Computed values

At the r²SCAN level, monoclinic Sr₂P₂Se₆ (space group P2₁/c) shows a net magnetic moment of 0.00 μB/atom.

At the r2SCANh level, rhombohedral Ni₄MgO₈ (space group R-3m) shows a net magnetic moment of 0.00 μB/atom.

According to r²SCAN, NaBO2 (space group R-3c) has a net magnetic moment of 0.00 μB/atom.

At the r2SCAN+rVV10 level, orthorhombic Cu₃BaS₃ (space group Pnma) shows a net magnetic moment of 0.00 μB/atom.

At the r²SCAN level, cubic ordered Ba₀.₇₅Sr₀.₂₅O (space group Pm-3m) shows a net magnetic moment of 0.00 μB/atom.

According to r²SCAN, Th4Ge3N2 (space group C2/m) has a net magnetic moment of 0.00 μB/atom.

At the r²SCAN level, tetragonal Ta₂AgLaO₇ (space group I-4m2) shows a net magnetic moment of 0.00 μB/atom.

At the r2SCAN+U level, β-CrSr₂O₄ (remark: the magnetic order is undecided) shows a net magnetic moment of 0.00 μB/atom.

According to revTPSS, tetragonal BeRe₂ (space group I4/mcm) has a net magnetic moment of 0.00 μB/atom.

According to HSE, monoclinic Ag₂B₂TeSe₃ (space group C2) has a net magnetic moment of 0.00 μB/atom.

According to r²SCAN, rhombohedral Ni₄CaO₈ (space group R-3m) has a net magnetic moment of 0.00 μB/atom.

At the r²SCAN level, tetragonal ordered FeGa₀.₂Al₀.₈ (space group P4/mmm) shows a net magnetic moment of 0.00 μB/atom.

At the r2SCAN+rVV10 level, hexagonal Te₂Se (space group P6₃mc) shows a net magnetic moment of 0.00 μB/atom.

At the r²SCAN level, CeMgGa (space group P-62m) (remark: the magnetic order is undecided) shows a net magnetic moment of 0.00 μB/atom.

According to r²SCAN, tetragonal Mg₄TeSe₂S (space group P-4m2) has a net magnetic moment of 0.00 μB/atom.

At the r²SCAN level, cubic Rh₄YCa (space group F-43m) shows a net magnetic moment of 0.00 μB/atom.

According to r²SCAN, hexagonal Al₃CoEr₂ (space group P6₃/mmc) (remark: 4f moments left out) has a net magnetic moment of 0.00 μB/atom.

At the r²SCAN level, tetragonal TiSc₄N₅ (space group I4/mmm) shows a net magnetic moment of 0.00 μB/atom.

At the r²SCAN level, Ti5VC6 (space group C2/m) shows a net magnetic moment of 0.00 μB/atom.

At the r²SCAN level, monoclinic Ga₂CaLi₃ (space group C2/m) shows a net magnetic moment of 0.00 μB/atom.

According to r²SCAN, hexagonal Al₆FeGe₂ (space group P-62m) (remark: the magnetic order is undecided) has a net magnetic moment of 0.00 μB/atom.

According to r²SCAN, orthorhombic SrRbI₃ (space group Cmcm) has a net magnetic moment of 0.00 μB/atom.

At the r²SCAN level, monoclinic BiLa₃O₆ (space group P2₁/m) shows a net magnetic moment of 0.00 μB/atom.

According to r²SCAN, orthorhombic Ba₅P₄ (space group Cmce) has a net magnetic moment of 0.00 μB/atom.

At the r2SCAN+rVV10 level, monoclinic Ni₃Ca₂O₈ (space group C2/m) shows a net magnetic moment of 0.00 μB/atom.

According to r²SCAN, orthorhombic Ni₈Sr₂P (space group Amm2) (remark: the magnetic order is undecided) has a net magnetic moment of 0.21 μB/atom.

According to r²SCAN, tetragonal Hf₃Ra₄O₁₀ (space group I4/mmm) has a net magnetic moment of 0.00 μB/atom.

According to r²SCAN, hexagonal Al₃Ga₂Ba₃ (space group P6₃/mmc) has a net magnetic moment of 0.00 μB/atom.

At the r2SCAN+rVV10 level, monoclinic Cu(C₄H₄N₂)(NO₃)₂·2H₂O (space group C2/c) shows a net magnetic moment of 0.00 μB/atom.

At the r²SCAN level, scheelite-type ZnCaF₄ shows a net magnetic moment of 0.00 μB/atom.

According to HSE, trigonal Cr₅Ba₅O₁₄ (space group P-3m1) has a net magnetic moment of 0.00 μB/atom.

According to r²SCAN, SrRh4Si3 (space group P4/mmm) has a net magnetic moment of 0.00 μB/atom.